Calculated properties

the gas-phase reaction between Mo(N(CH3)2)4 and Si2H6 that forms MoH(N(CH3)2)3 and CH3N(CH3)SiH2SiH3 was studied in PW6B95-D3(BJ)//ωB97X-D3(BJ) (remark: not checked against measurements), where its enthalpy of the transition state at 298 K relative to the separated reactants for step 1 of 2 on the triplet pathway equals 32.0 kJ mol⁻¹.